Computed values

1. hydroxylated (1$\bar{1}$02)-oriented α-Al$_2$O$_3$ slab with 4.1 singly coordinated and 4.1 bridging OH groups per nm², surface Al atom (bonded to 6 O; 1.5 Å below the surface's top heavy atom; one of 5 alike): PBEsol ΔSCF on r2SCAN+rVV10 geometries (remark: its calibration, in a metal, may not carry over) Al 2p3/2 photoelectron peak position on a vacuum-referenced binding-energy scale calibrated with one experimental line 78.90 eV
2. isolated neutral He–Cl diatomic system, lowest electronic state found: scalar-relativistic r2SCAN E(HOMO) at a distance of 0.05 Å -2.43 eV, E(HOMO) at a distance of 0.07 Å -2.42 eV, E(HOMO) at a distance of 0.1 Å -2.41 eV, E(HOMO) at a distance of 0.125 Å -2.42 eV, E(HOMO) at a distance of 0.15 Å -2.43 eV, E(HOMO) at a distance of 0.2 Å -2.34 eV
3. vacuum-separated Hf$_{0.5}$Zr$_{0.5}$O$_2$ (011) slab containing 8 cation planes and constructed from the non-centrosymmetric orthorhombic structure (space group Pca2_1), polar axis c, Hf and Zr in alternate planes, bare, faces named by its polarization as cut: HSE06 on r2SCAN+rVV10 geometries (remark: not checked against measurements) bulk energy of the parent phase with respect to monoclinic P21/c bulk 66.5 meV per cation
4. CoSi (P2$_1$3, no. 198), randomly placed B atoms on Si sites, 3.1 per 100 lattice sites, or 6% of the Si sites: PBEsol g(E$_F$), electronic density of states per atom at the Fermi level 0.46 states/(eV atom)
5. near-interface oxygen vacancy in a-SiO$_2$/a-InGaZnO$_4$, structural model 2, 6.6 Å into the amorphous InGaZnO4 from interface 1: TASK (remark: one site in one model; a metastable level in HSE06; the glass itself may hold the carrier; a nearby site is lower; a lower state of another sort isn't counted; a lower structure may be missing; the same calculation in HSE06 missed its lab check) +2/+1 trap level above the valence band edge of amorphous InGaZnO$_4$ 1.84 eV
6. single H trapped at an O vacancy in amorphous In–Zn–O with an In:Zn cation ratio of 5:1, charge -1, with H bonded to In at 1.73 Å, In at 2.19 Å, and 2.33 Å from the nearest O: r²SCAN (remark: a learned potential made the glass; this method's wavenumbers just missed their lab check) top harmonic frequency among the H vibrations 1765 cm-1, net Bader charge of H -0.40 e
7. an adatom of Ti on free-standing monolayer h-BN: dielectric-dependent range-separated hybrid r2SCAN (remark: such values missed their lab check) (2+/1+) double donor level above the valence band -0.03 eV, ε(+2/+1) vs. vacuum -7.88 eV, (1+/0) donor level above the valence band 3.70 eV, ε(+1/0) vs. vacuum -4.15 eV
8. amorphous SiCN:H with a hydrogen content of 39 at.% (simulation cell Si$_{36}$N$_{22}$C$_{28}$H$_{54}$), reaction Si-H + H2S → Si-SH + H2 of one molecule with one Si-H bond, at one 1.49 Å bond picked as typical, with the attacked Si bonded to H at 1.49, N at 1.74, N at 1.75 and C at 1.88 Å, and the leaving H to 1 Si: r2SCAN on r2SCAN+rVV10 geometries (remark: the same calculation in r2SCAN+rVV10 missed its lab check on reaction energies; the glass is a bond-switching model) reaction energy ΔE (from the isolated molecule and bare glass, byproduct released as gas, negative if favorable) -0.14 eV